Calculated properties

According to r²SCANh, Ca7SnTa12O38 [R3] has a magnetization M of 0.00 μB/atom. At the r2SCAN level, Hg$_2$CdSeS$_2$ [Cm, No. 8] shows a magnetization M of 0.00 μB/atom. According to r²SCAN+rVV10, K2HfTe3 [P21/m] has a magnetization M of 0.00 μB/atom. At the r2SCAN level, Ba$_3$Zn$_4$ [Cmcm, No. 63] shows a magnetization M of 0.00 μB/atom. At the r2SCAN level, Fe7Ni [Im-3m] shows a magnetization M of 2.46 μB/atom. According to r2SCAN, Dy$_2$Ga$_2$Al [Immm, No. 71] (remark: 4f moments left out; the magnetic order is undecided) has a magnetization M of 0.11 μB/atom. At the r2SCAN level, RhNbO$_4$ [I4$_1$md, No. 109] shows a magnetization M of 0.00 μB/atom. At the r2SCAN level, Hf7SiO16 [Pc] shows a magnetization M of 0.00 μB/atom. At the r2SCAN level, Tm$_3$Y$_2$Pt$_4$ [P2$_1$/c, No. 14] (remark: 4f moments left out) shows a magnetization M of 0.00 μB/atom. At the r2SCAN level, In31NbS32 [Cm] (remark: the magnetic order is undecided) shows a magnetization M of 0.03 μB/atom. At the r2SCAN level, MnCoGa [P4/nmm, No. 129] (remark: the magnetic order is undecided) shows a magnetization M of 0.31 μB/atom. At the r²SCAN+rVV10 level, GeS$_2$ [P4$_2$/nmc, No. 137] shows a magnetization M of 0.00 μB/atom. According to r2SCAN, Zr5SnSb3 [P63/mcm] has a magnetization M of 0.00 μB/atom. According to HSEsol, Ca4ZnO5 [R-3m] has a magnetization M of 0.00 μB/atom. At the r2SCAN level, Mo2NiAs [C2/m] shows a magnetization M of 0.00 μB/atom. According to r²SCAN+rVV10, Cd$_3$SeS$_2$ [Fdd2, No. 43] has a magnetization M of 0.00 μB/atom.